DFT results

Compound  Space group  Case  Functional  Remark  Formation energy [eV]
Ga2InN3  No. 164  neutral fluorine interstitial (F_i), 24-atom supercell, referenced to the pure elements  PBEsol  -  1.77
InBP2  P3m1  neutral B-on-P antisite (3-fold site), 36-atom cell, from the pure elements  r2SCAN+rVV10  -  1.89
ordered In0.5Al0.5N  No. 156  neutral interstitial nitrogen (N_i), (0001) biaxial strain ε = +1.5% (indexed on the ordered crystal's axes), 36 atoms per cell, elemental reference states  PBE  -  2.85
TiPt3SSe7  No. 6  neutral platinum vacancy (V_Pt) (next to 2 S and 4 Se), 24-atom supercell, referenced to the pure elements  r2SCAN+rVV10  doubtful: it includes the strain energy of another functional's geometry  3.37
ordered Mg0.25Cd0.25Zn0.5O  No. 156  neutral magnesium vacancy (V_Mg), 32-atom supercell, referenced to the pure elements  PBE+D2  doubtful: it includes the strain energy of another functional's geometry  8.30
CSi2  P3m1  neutral C-on-Si antisite (next to 4 C), 24-atom cell, Si-rich  LDA  doubtful: it includes the strain energy of another functional's geometry  4.27
GaAl2N3  Cm  neutral H interstitial, 24-atom cell, from the pure elements  PET-OMat-S (machine-learned potential)  -  2.54
ordered W0.8Mo0.2SSe  No. 8  neutral sulfur antisite on the selenium site (S_Se) (site 4 of 5), 30-atom supercell, referenced to the pure elements  PET-MAD-S 1.6+D3(BJ) (machine-learned potential)  -  -0.57
chalcopyrite MgSiAs2  I-42d  neutral As vacancy, 32-atom cell, from the pure elements  SCAN  doubtful: it includes the strain energy of another functional's geometry  3.15
NiSbSe  No. 198  neutral selenium antisite on the nickel site (Se_Ni), 24-atom supercell, referenced to the pure elements  PBE  doubtful: it includes the strain energy of another functional's geometry  2.48
Ba3N  P-31m  neutral N vacancy, 24-atom cell, Ba-rich  PBE  -  0.54
InGaO3  R32  neutral In vacancy, 40-atom cell, from the pure elements  PBE  -  7.38